Simulation summary

Formula, Space group, System, Functional, Remark, Result
bare Cu(100), -, "F atom (bonded to C; one of 6 alike) of intact adsorbed hexafluoroacetylacetone (enol), coverage 0.99 per nm²", PBEsol ΔSCF on r²SCAN+rVV10 geometries, "its lab check passed, but had no case like this", "F 1s BE (vs. E_F, one-point calibration to experiment) 687.17 eV"
S in-diffusion at γ-TiAl(110) with Al termination, -, "indices of the four-atom cell, 1.5 S atoms/nm², from its most stable site on the surface to that up to 2.15 Å deep", RPBE on rescaled rev-vdW-DF2 geometries, not checked against measurements; the saddle leads to a state with a displaced host atom, overall classical barrier height (ZPE excluded) 3.05 eV
rhenium, P6₃/mmc, "osmium diffusion by exchange with a vacancy, occupying the Re lattice site, associated with a missing Re atom", RPBE on r²SCAN geometries, the same calculation in r2SCAN missed its lab check on differences between solutes, Q with thermal equilibrium vacancies 5.21 eV; Q at fixed vacancy concentration 2.08 eV
antipolar orthorhombic (Pbca) ZrO2 with Ba on 6.25% of the cation sites and compensating vacancies on 3.12% of the O sites, -, "clamped to the polar phase's (001) plane at -2% biaxial strain, in its own lowest orientation, one quasi-random Zr30Ba2O62 cell", r2SCAN, not checked against measurements, total energy relative to the ferroelectric orthorhombic (Pca2_1) film -46.0 meV per formula unit